At the hybrid DFT (HSE06) level, a gold dopant on a mercury site ($\mathrm{Au_{Hg}}$) (site 3 of 5) in CdHg$_{5}$Te$_{6}$ [No. 1] (1-in-10 replacement) shows a calculated gap between filled and empty levels of 0.000 eV.
According to DFT (r2SCAN), the (100) surface of Co$_{3}$Si [No. 59] (5.9 Å thick) has a density of states within about 0.2 eV of the Fermi level of 0.736 states/eV per atom, a spin polarisation near the Fermi level of -51.50 % and a largest spin moment on one atom of 1.700 μB.
At the AM05 level, a neutral vacancy on the antimony sublattice ($\mathrm{V_{Sb}}$) (site 2 of 6) in In$_{4}$Al$_{3}$AsSb$_{6}$ [No. 1] (relative to the pure elements, supercell of 28 atoms) (remark: doubtful: it includes the strain energy of another functional's geometry) shows a formation energy of 2.69 eV.
According to PET-OMAD-S (machine-learned potential), a neutral vacancy on the sulfur sublattice ($\mathrm{V_{S}}$) (next to 3 Ta) in TaWS$_{4}$ [No. 187] (relative to the pure elements, supercell of 24 atoms) (remark: doubtful: it includes the strain energy of another functional's geometry) has a formation energy of 3.09 eV.
According to r²SCAN-L, AgPd$_{5}$Al [No. 1] has a density of states within about 0.4 eV of the Fermi level of 0.646 states/eV per atom.
According to hybrid DFT (HSE06), the (001) surface of FeAl [Imma] (12.2 Å film) has a work function of 4.36 eV.
At the DFT (r2SCAN) level, a neutral vacancy on the manganese sublattice ($\mathrm{V_{Mn}}$) (next to 8 Mn) in Mn$_{11}$Si$_{5}$ [No. 221] (calculated in a cell of 32 atoms) shows a mean outward shift of the defect site's first shell of neighbours of -0.126 Å and a largest shift of a host atom of 0.126 Å.
According to DFT (PBEsol), Ta$_{2}$NbCoWMo$_{4}$ [No. 8] has a volume of 15.6 Å³/atom.
According to SCAN, CaAg$_{4}$Al$_{6}$ [No. 187] has a density of states within about 0.4 eV of the Fermi level of 0.283 states/eV per atom.
According to AM05, the (100) surface of YNbN$_{2}$ [No. 62] (14.0 Å thick) (remark: doubtful: it includes the strain energy of another functional's geometry) has a surface energy of 2.82 J/m2.
According to PBEsol+SOC, the (10$\bar{1}$0) surface of U$_{2}$Co$_{3}$Si [No. 194] (8.7 Å thick) has a density of states within about 0.2 eV of the Fermi level of 1.755 states/eV per atom, a largest spin moment on one atom of 1.265 μB and a largest orbital moment on one atom, in size of 0.874 μB.
At the DFT (r2SCAN) level, Ni$_{8}$N [No. 225] shows a volume of 10.1 Å³/atom.